* Ag2ZnSnSeTe3 (Cm): DFT (PBEsol) density 6.014 g/cm³, mean distance to the nearest neighbour 2.592 Å, lattice constant a 8.611 Å, lattice constant b 8.731 Å, lattice constant c 7.643 Å, β of the conventional cell 124.1 °
* tetragonal ScMg$_{4}$La$_{3}$ (P4/mmm, #123): DFT (r2SCAN) volume 29.3 Å³/atom
* rhombohedral Al$_{3}$Tl$_{2}$In$_{2}$As$_{7}$ (R3m, #160): SevenNet-0 (machine-learned potential) volume 27.7 Å³/atom
* monoclinic WTiZr$_{2}$N$_{4}$ (C2/m, #12), -1.5% biaxial strain in the (100) plane: PBEsol+DMFT calculated band gap 0.00 eV
* cubic Ga$_{4}$HfSc (F$\bar{4}$3m, #216): PET-OMAD-S (machine-learned potential) longitudinal speed of sound in a polycrystal 4.709 km/s, transverse speed of sound in a polycrystal 2.818 km/s, elastic Debye temperature 363.6 K
* tetragonal CdAuY$_{4}$ (P4/mmm, #123): DFT (r2SCAN) calculated band gap 0.00 eV
* cubic IrBa$_{2}$O$_{6}$ (Fm$\bar{3}$m, #225): DFT-LDA density of states within about 0.2 eV of the Fermi level 0.599 states/eV per atom
* TiFeGa (I4mm): rSCAN (remark: doubtful: it includes the strain energy of another functional's geometry) formation energy -0.30 eV/atom